Calculated properties

Calculations on InAlW₂S₈ (space group Cm, monoclinic) with PBEsol yield a cell volume per atom of 18.9 Å3/atom.
Calculations on WHfSe₄ (space group P-3m1, trigonal) with vdW-DF3-opt2 yield a ΔH_f of -0.79 eV per atom.
With PET-OMat-S (machine-learned potential), we obtain for NiIrCrTa (space group Pmmm, orthorhombic) a ΔH_f of -0.29 eV per atom.
With PBEsol, we obtain for Co₃CrSb₄ (space group P-3m1, trigonal) (moments aligned in the same direction) a mean density of states in a window of roughly ±0.4 eV centred on E_F of 0.678 states/eV per atom, a spin polarization P close to the Fermi level of 3.14 % and a highest spin magnetic moment among all atomic sites of 2.732 μ_B.
With vdW-DF3-opt1, we obtain for nevskite (bismuth monoselenide) (space group P-3m1, trigonal) (uniaxial strain ε = +1.5% along [1-100]) an energy difference ΔE with respect to the unstrained lattice of 0.783 meV atom⁻¹ and a uniaxial tensile stress (negative in compression) of 0.741 GPa.
With HSE06, we obtain for Hf₆CO₂ (space group P-31m, trigonal) a ΔH_f of -1.38 eV per atom.
With PBEsol+DMFT, we obtain for InNb₂O₆ (space group C2/m, monoclinic) (at 16 GPa) a largest long-lived d-shell local moment in the paramagnetic state of 0.252 μ_B, a max. instantaneous d moment of 1.410 μ_B and a quasiparticle mass enhancement of 1.270.
Calculations on KLiSn4Cl10 (space group I422) (at 3 GPa) with r2SCAN yield a lattice parameter along the a axis of 7.578 Å, a unit cell dimension c of 13.24 Å, a mass density of 3.823 g/cm^3, a mean nearest-neighbour (NN) spacing of 2.709 Å, a minimum distance from Cl to its nearest neighbors of 2.632 Å and a maximum first-shell Cl–neighbour separation r_max of 3.556 Å.